DFT results

When the reaction MoO(acac)2* → Mo(acac)2* + O* on Mo(321) (acac: acetylacetonate) is calculated with rev-vdW-DF2 (remark: this method missed its lab check), the energy barrier for the surface reaction from the adsorbed initial state is 0.48 eV.

We ran RPBE//rev-vdW-DF2 on dissociation of H from adsorbed BHOC(CH3)(CHC(CH3)(O)), leaving BOC(CH3)(CHC(CH3)(O))* with H* also adsorbed, at Ru(0001) and found that its energy barrier for the surface reaction from the adsorbed initial state is 0.38 eV.